HSE06@PBE run on orthorhombic Sb2SSeI2 [#26], isolated sheet, 1 layer finished: calculated minimum direct band gap = 2.415 eV
RPBE run on TiIrO4 [Cmmm], (010) surface, 9.7 Å film (remark: doubtful: it includes the strain energy of another functional's geometry) finished: γ_surf = 0.70 J/m²
rigid-ion Morse (force field) run on rhombohedral MgZnSi2O6 [#146] finished: bulk elastic modulus = 194 GPa
DFT (PBE) run on monoclinic Ga4Al4N2As5P [#8] finished: mixing energy relative to Ga2Al2NP3 and Ga2Al2NAs3 in the Cm structure = 10.63 meV per atom
PBE0@PBE run on monoclinic Sr2CN2Cl2 [#12] finished: calculated max. energy gap near EF = 6.290 eV, calculated highest occupied to lowest unoccupied eigenvalue gap = 6.290 eV
HSE06@PBE run on hexagonal GeO2(0001), 7.6 Å film finished: calculated VBM–CBM gap = 4.55 eV; vs measured: bulk GeO2 (hexagonal, quartz type, P3121): band gap 6.6 eV
DFT-LDA run on trigonal WNbSeSTe2 [#156] (remark: doubtful: it includes the strain energy of another functional's geometry) finished: mixing energy relative to WNbS2Te2 and WNbSe2Te2 in the P3m1 structure = 7.425 meV per atom
DFT (r2SCAN) run on layered LiCoO2, neutral Co_{Li}, under +2% of biaxial strain in the (0001) plane, 28-atom cell finished: total magnetic moment per cell = 30 Bohr magnetons, largest atomic spin magnetic moment = 2.973 Bohr magnetons
RPBE run on orthorhombic HfW2TiO8 [#65] finished: N(E) within ~0.4 eV of EF = 0.394 states/eV per atom
r2SCAN+D3(BJ) run on monoclinic Sn2ZnO3 [#11], isolated sheet, 1 layer (remark: doubtful: it relaxed to a cell whose proportions differ from the given one's by over 8%) finished: ionization potential = 5.50 eV
PW91 run on α-quartz SiO2 [P3221], (0001) surface, 9.1 Å film finished: ionization potential = 8.45 eV; vs measured: SiO2 (amorphous): ionisation energy 9.4 eV
DFT-LDA run on 1T-Sc2CCl2, isolated sheet, 2 layers finished: calculated VBM–CBM gap = 0.66 eV
DFT (PBEsol) run on orthorhombic Mn2GaAl(110) [#47], 13.0 Å film (remark: doubtful: it includes the strain energy of another functional's geometry) finished: γ_surf = 1.80 J/m²
LAK run on tetragonal AgO(001), 4.6 Å film finished: WF = 5.63 eV
DFT (PBEsol) run on monoclinic Ga2AlAs3 [#6] finished: ρ = 4.763 g/cm³, mean nearest-neighbour distance = 2.452 angstrom, lattice parameter along the a axis = 6.938 angstrom, b-axis lattice constant = 4.006 angstrom, length of lattice vector c = 9.812 angstrom, β (conventional cell) = 90.00 degrees
DFT (PBE) run on Ba2TaSnO6 [P4/mmm] finished: lattice parameter along the a axis = 4.188 angstrom, length of lattice vector c = 8.559 angstrom